First-principles data

r²SCAN predicts that a Ga atom (bonded to 4 O; 3.50 Å from the defect) at interstitial H (charge -1; as a hydroxyl; nearest metals In at 2.3 Å, Ga at 2.5 Å, Ga at 2.6 Å, Ga at 2.7 Å and Zn at 3.0 Å) in amorphous 2:3:1 indium-gallium-zinc oxide (remark: not checked against measurements; a learned potential made the glass; metals trap two of the electrons, and in HSE06 such forms are almost never as stable as charge +1; includes a lasting rearrangement of the glass; without the cell's charged background, about 0.2 eV higher per unit of positive charge; with the core hole its sign may differ) has a Ga 1s XPS binding energy shift (initial-state approximation) referenced to the mean of all Ga sites in the defect-free film of -0.20 eV and an initial-state gallium 1s core-electron binding energy minus that of the same atom without the defect of -0.18 eV.

r²SCAN gives TiAl (P4/mmm) (L10 structure, in uniaxial strain normal to (001), lateral lattice held) (remark: run without spin, though a magnetic state lies lower at the highest stress) a ρv² of the slowest elastic wave at 3% elongation of 36.0 GPa.

PBEsol predicts that the scandium–vacancy complex (Sc_{Ga}–V_{Ga}) in GaP (most stable configuration on the diffusion path) (remark: a rival form or path lies close; not checked against measurements) has a min eig(Pij), elastic dipole tensor, q = -3, EF − E_VBM = 0 (positive for expansion) of -5.2 eV, an intermediate principal component of the defect elastic dipole in charge state -3, Fermi energy at the valence-band maximum, positive for a defect that expands the host of -3.2 eV and a highest elastic dipole principal value for the defect with charge -3, Fermi level at the top of the valence band (expansion positive) of -3.1 eV.

HSE06 ΔSCF on r2SCAN+rVV10 geometries gives an O atom (in a molecule with no bond to the surface; bonded to C; accepting an H bond from O) of intact adsorbed EtCOOH on α-cristobalite SiO2 (101) with a trimethylsiloxy grafting density of 2.4 nm⁻² and a surface OH density of 2.4 nm⁻² (coverage 0.61 × 10¹⁴ cm⁻²) (remark: its lab check passed, but had no case like this; one of several forms of this termination; at best metastable, as a reacted form is lower) an O 1s core-level binding energy (CLBE, from the surface's pre-adsorption vacuum level, aligned to one measured peak) of 536.98 eV and an O 1s binding energy shift relative to the substrate peak of -0.24 eV.

PBE0-D3(BJ) on r2SCAN+rVV10 geometries gives the reaction Se-Se + HF → Se-F + H-Se of one molecule with one Se-Se bond in As2Se3 with an amorphous structure (one bond chosen as typical (2.37 Å), attacked Se coordinated by 1 Se and 1 As, leaving Se by 1 Se and 1 As, angle to the bond 90°) (remark: barely checked against measurements; a learned potential made the glass; other bonds change too; probably about 0.2 eV too low, to judge by coupled cluster on molecules) an energy of the transition state with respect to the separated reactants (free molecule and glass) of 1.95 eV and an ETS − E(lowest state of the molecule beside the bond) of 2.20 eV.

r2SCAN+rVV10//rev-vdW-DF2 gives MoO2I2(ads) on Al-precovered Mo(110) with an Al areal density of 14.3 × 10^14 cm⁻² (surface cell area 1.12 nm²) (remark: the same calculation in rev-vdW-DF2 missed its lab check on clean surfaces; it may split as it lands) an adsorbate binding energy (negative = attractive) of -5.01 eV and a change in adsorption energy relative to the clean surface (positive = weaker binding) of 1.99 eV.

PBEsol gives the band of the Si-H stretch of SiH bonded to three Si (one mode per cell) at the reacting site before the step Si-H* + B2H6 → Si-B2H5* + H2 on (2×1)-reconstructed Si(100) surface with each dimer atom capped by a single H (cell area 1.2 nm²) a mean length of the bonds involved in the stretch of 1.506 angstrom.

HSE06 on r2SCAN geometries gives an O atom (bonded to 2 In and 1 Ga; 3.83 Å from the defect) at an O vacancy (charge +2; the missing O was bonded to 2 In and 2 Ga; nearest metals Ga at 2.3 Å, In at 2.4 Å, Ga at 2.4 Å, In at 2.4 Å and Ga at 3.3 Å) in amorphous In-Ga oxide (In:Ga = 1:2) (remark: such values missed their lab check; a learned potential made the glass) a ¹⁷O QCC (C_Q) of 6.01 MHz.

ωB97M-V with measured sublimation enthalpies and rev-vdW-DF2's formation energy of the solid gives the reaction Ti(C6H6)2(g) + SiH4(g) → TiSi(s) + 2 C6H6(g) + 2 H2(g) (remark: this method missed its lab check) a 298 K reaction enthalpy of -2.53 eV.

rev-vdW-DF2 predicts that an ordered monolayer of the amine C6H7N (R-NH2 → RNH2*, R = phenyl) on unmodified rhodium (111) (4.02 molecules/nm², 2 per cell) (remark: not checked against measurements) has an energy change per molecule on reaction of the gas with the uncoated surface (negative if energy is released) of -1.16 eV, an area-normalised energy of reaction between the uncoated substrate and the vapour (negative when exothermic) of -4.7 eV/nm² and a bare-substrate work function of 5.45 eV.

r²SCAN gives the boron–manganese complex (B_{Ga}–Mn_{Ga}) in GaN (charge -1, C1 symmetry, local vibrational mode: the 4th highest of 7, mainly a stretch of N-B, in a phonon gap) (remark: its lab check passed, but had no case like this) a harmonic wavenumber of 504 cm-1 and a harmonic wavenumber after ¹⁴N → ¹⁵N isotope substitution at an N site 1.71 Å from the defect B atom of 498 cm-1.

HSE06 on r2SCAN+rVV10 geometries predicts that lanthanum- and yttrium-doped Pca2_1 HfO2 with the two dopants on 3.12% and 3.12% of the cation sites respectively and 1.56% of the O sites vacant for charge compensation (stress-free cell, one SQS of composition Hf30LaYO63, uniform +P to -P reversal, polar ↔ spacer layers) (remark: not checked against measurements; may be too low, as this method's own top may lie elsewhere; another path to the same state is lower) has a polarization reversal barrier of 48.8 meV per formula unit.

LAK on r2SCAN geometries predicts that an O atom (bonded to 3 Ga; 3.21 Å from the defect) at an O vacancy (charge +2; the missing O was bonded to 3 Ga; nearest metals Ga at 2.1 Å, Ga at 2.2 Å, Ga at 3.0 Å, Ga at 3.1 Å and Ga at 3.3 Å) in amorphous Ga2O3 (remark: such values missed their lab check; a learned potential made the glass) has a ¹⁷O QCC (C_Q) of 5.53 MHz.

rev-vdW-DF2//r2SCAN+rVV10 predicts that the reaction Ta-N-H* + Si2Cl6 → Ta-N-Si(SiCl3)Cl2* + HCl (next cycle's ligand exchange; following N-H* + TaCl5 → N-TaCl4* + HCl and then N-TaCl4* + NH3 → N-TaCl3(NH2)* + HCl and then N-TaCl3(NH2)* + NH3 → N-TaCl2(NH2)2* + HCl and then N-TaCl2(NH2)2* + NH3 → N-TaCl(NH2)3* + HCl and then N-TaCl(NH2)3* + NH3 → N-Ta(NH2)4* + HCl; the grafted Ta is bonded to one NH of the surface; SiCl3 = trichlorosilyl) on β-Si3N4(0001) with 6.0 NH2 and 6.0 NH per nm² (1.50 nm² cell) (remark: not checked against measurements; other bonds change too) has an energy of the separated products relative to the separated reactants of -0.35 eV, a reaction energy ΔE from non-interacting reactants to adsorbed products, desorption not included of -1.38 eV and a desorption energy E_des of the gaseous product of 1.02 eV.

LAK with a full core hole on r2SCAN geometries predicts that an O atom (of a hydroxyl; neighbours Zn at 2.06 Å (which has 5 O), Zn at 2.14 Å (6 O), In at 2.18 Å (6 O); H at 0.972 Å; 0.97 Å from the defect) at interstitial H (charge +1; as a hydroxyl; nearest metals Zn at 2.5 Å, Zn at 2.5 Å, Zn at 2.5 Å, In at 2.7 Å and In at 2.8 Å) in In-Zn-O in the amorphous phase (In:Zn at. ratio 1:1) (remark: such values missed their lab check; a learned potential made the glass; includes a lasting rearrangement of the glass) has an O K-edge XANES onset shift (same atom, with defect minus without) of 1.64 eV and an O K-edge absorption centroid shift relative to the same atom without the defect of 0.88 eV.

rev-vdW-DF2 predicts that the reaction CoCp(CO)2* → Co(CO)2* + (Cp)* on Si-terminated CoSi2(111) precovered with 2.0 (Cp) per nm² (surface cell area 1.49 nm²) (remark: this method missed its lab check on clean surfaces' barriers; the layer rearranges into a higher form than its reference, and a lower one may exist; the search may have missed a lower arrangement of the layer; DFT didn't follow the whole path) has an activation energy (Ea) relative to the adsorbed reactant state of 1.31 eV.

transition-state theory with Eckart tunneling on PBE0-D3(BJ)//ωB97X-D3(BJ) gives the gas-phase formation of In(CH3)2Br and BBr2CH3 from In(CH3)3 and BBr3 via ligand exchange (remark: not checked against measurements) a log10 k_HPL at 100 °C (k in cm³/molecule/s) of -17.7, a log10 k_HPL at 200 °C (k in cm³/molecule/s) of -17.3, a log10 k_HPL at 300 °C (k in cm³/molecule/s) of -16.9 and a log10 k_HPL at 400 °C (k in cm³/molecule/s) of -16.7.

PBEsol gives one Pt adatom on the W(110) surface biaxially compressed by 3% (remark: not checked against measurements) a lowest hopping diffusion barrier of 0.663 eV.

binary-encounter-Bethe (BEB) theory on G0W0 levels//ωB97X-D3(BJ) predicts that gaseous GaMe(OSiMe3) (name: methyl(trimethylsiloxo)gallium) (remark: not checked against measurements) has a total electron-impact ionization cross section at 8 eV of 0.0381 Å², a total electron-impact ionization cross section at 10 eV of 0.284 Å², a total electron-impact ionization cross section at 12 eV of 0.968 Å², a total electron-impact ionization cross section at 15 eV of 3.14 Å², a total electron-impact ionization cross section at 20 eV of 8.13 Å² and a total electron-impact ionization cross section at 30 eV of 14.9 Å².

r²SCAN predicts that GaN (space group P63mc) doped with 1.2×10²¹ cm⁻³ Hf (2.78% of the Ga sublattice) (regularly spaced neutral dopants, constrained to the pristine r2SCAN cell, no SO coupling) (remark: not checked against measurements) has a dopant scattering strength for electrons 1.21 eV from the band edge at scattering vector 0.61 Å⁻¹, as rms matrix element times cell volume of 15 eV Å³.

harmonic transition-state theory on RPBE//rev-vdW-DF2 predicts that the elementary step Hf(NH2)Br3* + H* → Hf(NH2)Br2* + HBr* on Hf/N-terminated HfN(100) (remark: a lower path, on which other bonds change too, may exist; freeing the products takes more than this barrier; a reactant or product has no intact minimum) has a log10 of the forward rate constant in site⁻¹ s⁻¹ at 200 °C and unit coverages of -19.9, a log10 of the forward rate constant in site⁻¹ s⁻¹ at 300 °C and unit coverages of -14.1 and a log10 of the forward rate constant in site⁻¹ s⁻¹ at 400 °C and unit coverages of -9.9.

rev-vdW-DF2 predicts that the decomposition of WOF* to WF* + O* over silicon-terminated tetragonal WSi2(112) with preadsorbed fluorine (9.6 atoms/nm²) (surface cell area 1.24 nm²) (remark: this method missed its lab check on clean surfaces' barriers; the surface itself rearranges; the barrier may be too high, as the path starts above the reactants' lowest state; may include a further rebuilding of the surface) has a reverse barrier height, Eb,rev, from products at infinite separation on the surface of 1.50 eV.

r2SCAN+rVV10 predicts that selenium-site tin in Ge4Se3S (P-1, no. 2) (ordered-alloy cell, site 2i, Ge coordination number 3, mean interatomic distance to these Ge atoms 2.57 Å) (remark: a lower state may be missing) has a number of unpaired spins in charge state -1 of 1, a number of unpaired spins in charge state -2 of 0.0 and a local magnetic moment on the Sn atom in charge state -1, within its PAW sphere of 0.17 μB.

PBE0-D3(BJ)/SMD//B3LYP-D4 gives the breaking of the Si-O bond in a cluster model of SiO2, Si(OH)2F-OSiH3, on reaction with F⁻ in the aqueous phase (extra explicit waters: 6, etchant: 1 M, mechanism: associative) (remark: this method missed its lab check) a Gibbs energy change ΔG for forming the prereaction complex from the separated reactants at 25 °C of -6.8 kJ/mol, a free energy of the Si–F bond-forming transition state TS1 relative to the isolated reactants at 25 °C of 27.1 kJ/mol, a ΔG of the adduct intermediate with respect to the separate reactants at 25 °C of -0.6 kJ/mol, a G_rel(TS2) at 25 °C (Si–O bond rupture, isolated reactants = 0) of 52.8 kJ/mol and a G(product complex) − G(separated reactants) at 25 °C of 9.8 kJ/mol.